Calculated properties

| Crystal | System | Theory | Remark | Result |
|---|---|---|---|---|
| metal-insulator-metal stack (amorphous HfO2, TiN(001) electrodes, O excess of 5.2 atoms/nm²) | N atom (bonded to 5 Ti at 2.12 to 2.18 Å and 1 La at 2.98 Å; bonded to the added La; in the electrode's outer plane) at La on Hf's site (2.9 Å into the amorphous HfO2 from the electrode's outer plane) in a stack | LAK ΔSCF on r2SCAN geometries | atoms' shifts narrowly missed their lab check; one small model of the interface; the stack has a lower, rebuilt form; includes a wider rearrangement of the stack; atoms move off their sites | N 1s core-level binding energy referenced to E_F and calibrated against one experimental peak 396.41 eV; shift in the nitrogen 1s binding energy from its average in the interior of the electrode in the structure without the defect -0.83 eV |
| gas-phase oxidative addition Rh(C2H4)Cp + SiH4 → RhH(C2H4)(SiH3)Cp | - | PBE0-D3(BJ)//ωB97X-D3(BJ) | the same calculation in ωB97M-V missed its lab check on transition metals' reaction enthalpies | enthalpy change of the reaction at 298 K -174.7 kJ/mol |
| an extra N atom in amorphous MoN | in one cell, at the highest saddle of the easiest endless path, with nearby atoms Mo 1.86, Mo 2.03, Mo 2.26 Å away, without zero-point energy | PBEsol on rescaled r2SCAN geometries | not checked against measurements; the glass itself settled at a saddle, which makes this unsure; a most stable site has a host atom moved to another place, and a lower one may have been missed; one hop may have a higher saddle; the chain of hops may not join up in DFT; exchange with the host's own atoms wasn't searched, and may be easier; for H in metallic glasses such barriers are mostly above the measured ones; a learned potential made the glass | activation energy for diffusion 2.64 eV |
| CF2C(O)CC(CF3)O/Cu(111) adsorption system | - | rev-vdW-DF2 | - | shortest O–Cu bond length between adsorbate and surface 1.99 Å; shortest C–Cu bond length between adsorbate and surface 1.99 Å; longest intra-adsorbate O-C bond length 1.29 Å; max. C-C bond length (adsorbate) 1.54 Å; longest intra-adsorbate C-F bond length 1.35 Å |
| AlMe2(OiPr) adsorbed on Si0.5Ge0.5(100)-(2×1), with one H on each dimer atom | coverage 0.82 per nm², reacted: its O on 1 Si, its Al on 1 Ge, inserted into a surface bond, and in the surface 1 Ge-Si bond opened | r2SCAN+rVV10 | not checked against measurements; one random arrangement of the alloy; counts from the monomer, though the vapour can be largely dimers; other products may be lower | reactive chemisorption energy, gas-phase reference (negative = exothermic) -1.21 eV |
| a-InGaO (In:Ga = 1:5) | O atom (of those within 4 Å) whose 1s level changes most at an O vacancy (charge 0) | r2SCAN | such values missed their lab check; a learned potential made the glass; some sites include a lasting rearrangement of the glass | ¹⁷O C_Q magnitude (mean of 8 sites) 5.00 MHz; smallest magnitude of C_Q = e²qQ/h for ¹⁷O among 8 sites 3.07 MHz; unsigned ¹⁷O QCC (C_Q), max. over 8 sites 6.51 MHz; site-to-site variation in the absolute ¹⁷O quadrupole coupling constant C_Q (1σ, 8 sites) 1.00 MHz; size of the quadrupole coupling C_Q of ¹⁷O (mean over the 4 sites where it's bonded to 3 Ga) 5.27 MHz; average absolute ¹⁷O quadrupole coupling constant C_Q for the 3 sites where O is bonded to 1 In and 2 Ga 5.28 MHz |
| reaction HI* → H* + I* on Sc/Si-terminated ScSi(010) (axes c < a < b) | - | optB88-vdW//rev-vdW-DF2 | not checked against measurements; the program warned about an electronic state | energy change of the surface reaction, each species adsorbed on its own -2.51 eV |
| SiO2 (amorphous, 4.1 surface OH per nm²) | surface O atom (bonded to Si, and to Zr of the adsorbate; accepting an H bond from O; 0.2 Å below the adsorbate-free surface's top heavy atom) beside reacted ZrCp(NMe2)3 (turned into C11H24N3Zr (with H from the slab, on O)), adsorbate coverage of 0.69 per nm² | r2SCAN on r2SCAN+rVV10 geometries | one small patch, and a learned potential made the glass; the surface is metastable, as it has a lower form; other products may be lower | initial-state Bader charge of O (no core hole) -1.52 e; Bader charge on O in the core-hole state, including the charge of the hole -0.87 e |